decomposition of surface-bound CH3CH(CH3)CH3 to surface-bound CH3C(CH3)CH3 and hydrogen adatom on Ru(10-15) / harmonic transition-state theory on rev-vdW-DF2 (remark: this method missed its lab check on barriers) / log10 of the forward rate coefficient in s⁻¹ at 200 °C: 9.6 / log10 of the forward rate coefficient in s⁻¹ at 300 °C: 10.1 / log10 of the forward rate coefficient in s⁻¹ at 400 °C: 10.5 / log10 of the backward rate constant in site⁻¹ s⁻¹ at 300 °C and unit coverages: 6.8 / log10 of the reactive sticking coefficient at 300 °C: -0.1